Computed values

We ran r2SCAN on Hf₂Sc₉Zr (space group No. 71) and found that its Hf–neighbour distance averaged over the 12 closest atoms is 3.232 Å.
When Hf₃Sn₂TiZr₂ (space group No. 69) is calculated with r2SCAN, the Hf–neighbour distance averaged over the 12 closest atoms is 3.108 Å.
We ran r2SCAN on HfZr2Zn3Al6 (space group C2/m) and found that its Hf–neighbour distance averaged over the 12 closest atoms is 2.858 Å and its Zr–neighbour distance averaged over the 12 closest atoms is 2.865 Å.
We ran r2SCAN on Hf₄ScTi (space group No. 38) and found that its Hf–neighbour distance averaged over the 12 closest atoms is 3.133 Å.